## orthorhombic SnSi4Ge5 (Imm2), +1% biaxial strain in the (001) plane
r²SCAN results
ΔE vs. the undeformed cell: 1.870 meV/atom
average in-plane stress (σxx + σyy)/2 (tensile > 0): 1.421 GPa

## ZrPtSe4 (P2/m), +2.25% shear strain between [001] and [010]
rev-vdW-DF2 results
ΔE vs. the undeformed cell: 1.059 meV/atom
shear stress: 0.623 GPa

## Cr3B4 (Immm), +4.5% biaxial strain in the (100) plane, other dimensions held
PET-MAD-S 1.6 (machine-learned potential) results
ΔE vs. the undeformed cell: 62.63 meV/atom
average in-plane stress (σxx + σyy)/2 (tensile > 0): 26.63 GPa

## monoclinic AsPN2Cl4 (Cm), +4.5% uniaxial strain along [010]
PBE+D3(BJ) results
ΔE vs. the undeformed cell: 1.211 meV/atom
axial stress under uniaxial loading (tensile positive): 0.454 GPa